When a $\mathrm{Ru_{Ti}}$ center in rutile titanium(IV) oxide (charge +1, spin 3/2, about D2h symmetry, nucleus: Ti with 6 O at 1.93 to 2.02 Å, 3.59 Å from the atom with the most spin, mean of 4 alike) is calculated with DD-PBE0 on HSE06 geometries (remark: not checked against measurements), the nuclear quadrupole coupling constant C$_Q$ of ⁴⁷Ti is -19.9 MHz.